* amorphous InGaZnO4, Ga atom (with a share of the trapped electrons; neighbours O at 1.89, 1.89 and 1.91 Å; nearest metal Zn at 2.40 Å; 2.42 Å from the defect) at an O vacancy holding one H (charge -1; as H on metal; the missing O was bonded to 2 Ga and 2 Zn; nearest metals Zn at 2.0 Å, Ga at 2.0 Å, Zn at 2.0 Å, Ga at 2.4 Å and Zn at 3.3 Å): DFT-r2SCAN (remark: such values missed their lab check; a learned potential made the glass; metals trap two of the electrons, and in HSE06 such forms are almost never as stable as charge +1) gallium-71 quadrupolar coupling C_Q 14.2 MHz, EFG tensor asymmetry 0.53
* C adatom on Mo(321) precovered with 9.0 C atoms per nm², lateral cell area: 1.11 nm²: rev-vdW-DF2 (remark: the surface itself rearranges; the layer rearranges into a higher form than its reference, and a lower one may exist; the search may have missed a lower arrangement of the layer; may include a further rebuilding of the surface) minimum adsorbate–surface C–Mo distance 2.04 angstrom
* 4H-SiC, Mo_Si, k configuration on the Si sublattice, M(q = 0) = 2 μ_B, M(q = -1) = 3 μ_B: DFT-r2SCAN (remark: the spin is unsure; one charge would lose its carrier to a band; such values missed their lab check) E(q = 0, R_eq of q = -1) − E(q = 0, R_eq of q = 0) 0.27 eV, Huang–Rhys factor in charge state 0, starting from the geometry of charge state -1 3.8, effective vibrational quantum ħΩ at charge 0 along the generalized coordinate Q between charge states 0 and -1 59 meV, E(q = -1, R_eq of q = 0) − E(q = -1, R_eq of q = -1) 0.20 eV, Huang–Rhys factor in charge state -1, starting from the geometry of charge state 0 2.9, effective vibrational quantum ħΩ at charge -1 along the generalized coordinate Q between charge states 0 and -1 50 meV
* bare Ru(0001) surface, band of the symmetric Ru-O stretch of O bonded to three Ru (one mode per cell) at the reacting site after the step MoO2Cl2 → MoOCl2* + O*, A_cell = 1.0 nm²: r2SCAN+rVV10 (remark: such values missed their lab check in r2SCAN+rVV10; the product may have lower forms) ω_harm 528 cm-1
* RuCp2 adsorbed on α-cristobalite SiO2(101) with 4.9 single silanols per nm², coverage 0.61 × 10¹⁴ cm⁻², molecular state: RPBE-D3//r2SCAN+rVV10 (remark: the same calculation in r2SCAN+rVV10 missed its lab check) E_slab+ads − E_slab − E_ads,free -0.73 eV
* a-HfO2 with a surface OH coverage of 6.7 per nm², reaction [C2H5O]* + Hf(OtBu)4 → OtBu* + [C2H5O]Hf(OtBu)3 (Hf(OtBu)4 = tetrakis(tert-butoxo)hafnium) at a full inhibitor layer of ethanol (bound by EtOH + OH* → C2H5O* + H2O; 5.9 per nm²), slab cell with a surface area of 1.19 nm²: r2SCAN+rVV10 (remark: not checked against measurements; from a constrained structure, not a true saddle; one patch of a glass that a learned potential made; the constraint may raise the top) TS energy relative to separated reactants 1.92 eV
* β-Si3N4 (space group P63/m), interstitial O, charge -1, spin 1/2, about Cs symmetry, nucleus: Si with 4 N at 1.72 to 1.74 Å, 2.82 Å from the atom with the most spin, mean of 2 alike: DFT-HSE06 (remark: this charge is never the stable one; the isotropic part lacks core polarization) Fermi-contact hyperfine coupling a for silicon-29 2.51 MHz, anisotropic part b of the silicon-29 hyperfine interaction (where A∥ = a + 2b) -0.82 MHz
* aqueous dissociation ([Hg(H2O)6]^2+ = [Hg(OH)(H2O)2]^+ + 3 H2O + H^+): DLPNO-CCSD(T)/CBS//B3LYP-D4 plus ωB97M-V/SMD solvation with no outer waters and a literature proton hydration energy (remark: the same calculation in ωB97M-V/SMD missed its lab check; the method's mean absolute error on like measurements is 4.4 log units) acid ionization constant (pK_a) at 25 °C -4.7
* monoclinic ZrO2 (space group P2_1/c), Ag_i: DFT-HSE06 (remark: a lower state may be missing; less sure for a partly filled d or f shell; the host's gap may be too narrow; this method missed its lab check) (3+/2+) level relative to the valence band maximum 1.29 eV, (3+/2+) level's depth below the conduction band minimum 3.97 eV, (2+/+) level relative to the valence band maximum 1.60 eV, (2+/+) level's depth below the conduction band minimum 3.67 eV, (+/-) level relative to the valence band maximum 4.64 eV, (+/-) level's depth below the conduction band minimum 0.62 eV
* a-Al2O3 with a surface OH coverage of 7.2 per nm², MoO2Cl2 adsorbed on a full inhibitor layer of aniline (bound by aniline + OH* → C6H6N* + H2O; 4.5 per nm²), cell footprint 1.11 nm², gas pressure set to 10 Pa: transition-state theory on r2SCAN+rVV10 (remark: not checked against measurements; one patch of a glass that a learned potential made; the slab has a lower form; with estimated vibrations) log10 θ_eq of the intact molecule at 400 °C, neglecting reactions -11.0
* the gas-phase dissociation AlMe2(OtBu)⁻ → AlMe(OtBu)⁻ + CH3: ωB97M-V//ωB97X-D3(BJ) (remark: not checked against measurements; the ion is at best metastable) ΔE of dissociation at 0 K 2.29 eV
* gaseous Mo(CO)4(PMe3)⁻, doublet, anion of: tetracarbonyl(trimethylphosphine)molybdenum: ωB97X-D3(BJ) Mo partial atomic charge (Hirshfeld) 0.07 e, lowest Hirshfeld charge on any carbonyl ligand -0.31 e, highest net charge on an individual carbonyl ligand from Hirshfeld population analysis -0.24 e, Hirshfeld charge on the trimethylphosphine ligand 0.05 e, Hirshfeld N_α − N_β for the Mo atom 0.36, lowest spin population on any one carbonyl ligand from Hirshfeld analysis -0.05
* pseudomorphic Ni film on Mo(110): r2SCAN+rVV10 (remark: this method missed its lab check on wetting) energy cost per film atom of growing monolayer 1 from strain-free bulk metal (negative when wetting is favoured) -0.14 eV, energy change per atom on transferring metal from its unstrained bulk to monolayer 2 0.42 eV, energy change per atom on transferring metal from its unstrained bulk to monolayer 3 0.38 eV, Δγ for the first monolayer, bulk-metal reference -0.31 J/m2, binding energy per atom of the first monolayer relative to free atoms (positive = bound) 4.98 eV, subsurface burial energy of the first monolayer, per atom (negative if burial is favored) 0.68 eV
* InAs, Rh_In: DD-RSH-CAM (remark: a lower state may be missing; unreliable, as a larger cell changes the relaxation energy greatly; this method missed its lab check on levels) mean energy of the phonons coupled to hole capture by a centre of charge 0 17 meV
* decomposition of adsorbed SiH3N(C(CH3)(NCH(CH3)2))(CH(CH3)2) to adsorbed N,N'-diisopropylacetamidinate and adsorbed SiH3 on the Ni termination of δ-Ni2Si(100) (indexed with b < a < c), iPr-amd: N,N'-diisopropylacetamidinate: RPBE//rev-vdW-DF2 (remark: not checked against measurements) reaction energy with each species adsorbed separately -0.56 eV
* the reaction NH3* → NH2* + H* on Rh(111) precovered with 1.3 (Cp) per nm², 1.57 nm² cell: RPBE//rev-vdW-DF2 (remark: not checked against measurements) reaction energy with each species adsorbed separately 0.24 eV
* single adatom of Ru on Cu(100) with one quarter of its top-layer sites taken by Zn: transition-state theory on RPBE with r2SCAN+rVV10's prefactor (remark: not checked against measurements; the added element's arrangement is assumed; the prefactor is assumed, and may be tenfold off) site-exchange rate per path with a top-layer atom, 25 °C 1200 s⁻¹, site-exchange rate per path with a top-layer atom, 100 °C 95000 s⁻¹, site-exchange rate per path with a top-layer atom, 250 °C 1.4e+07 s⁻¹, site-exchange rate per path with a top-layer atom, 400 °C 2.3e+08 s⁻¹
* F-passivated 2×1 Si(100) surface with each dimer atom capped by a single F, one impact of a neutral 15 eV Ar atom, incident along the normal, aimed at a point 0.1 Å from the highest Si atom, on a line that passes 0.59 Å from F 1.5 Å above the top and 0.10 Å from Si at the top, slab at 0 K, at the moment of the greatest force on the projectile: HSE06 on r2SCAN geometries (remark: not checked against measurements; one trajectory, not a mean) potential energy with respect to the substrate at rest and the projectile at infinite separation 5.18 eV
* bond-breaking step that turns adsorbed Ti(NH3)F3 into adsorbed Ti(NH2)F3 plus hydrogen adatom on N/Ti-terminated TiN(100): rev-vdW-DF2 (remark: this method puts whole depositions too far uphill) reaction energy with each species adsorbed separately -0.67 eV